{"compound": "hexagonal ScBeGe", "space_group": "P63/mmc", "method": "DFT (r2SCAN)", "magnetization M [Bohr magnetons per atom]": 0.00}